Computed values

According to DFT-PBEsol, a (100)-oriented surface of SrZn₂Al₂ (I4/mmm) (8.4 Å thin film) has a specific surface energy of 1.08 J/m2.